First-principles data

DFT-r2SCAN gives Cu2Y2B2CN (P4mm, No. 99) an electrons per atom (filled shells, Y 4d) of 1.7, a band centre from the Fermi level (filled shells, Y 4d) of -3.40 eV, an electrons per atom (filled shells, Cu 3d) of 9.6, a band centre from the Fermi level (filled shells, Cu 3d) of -3.71 eV, an electrons per atom (filled shells, B 2p) of 2.4 and a band centre from the Fermi level (filled shells, B 2p) of -4.36 eV.